First-principles data

With DFT-r2SCAN, we obtain for W at the Σ9 (114)[1-10] symmetric tilt grain boundary in fcc Rh (substituting for Rh, 3.26 solute atoms per nm²) a shortest W-Rh distance of 2.54 Å, a shortest W-W distance of 2.69 Å, a Bader charge of the W solute of 0.99 e and an expansion normal to the boundary, relative to the clean one of 0.06 Å.